With HSE06 hybrid DFT, we obtain for SrZnC$_{2}$N$_{4}$ (space group No. 63) a computed E$_{gap}$ of 4.35 eV.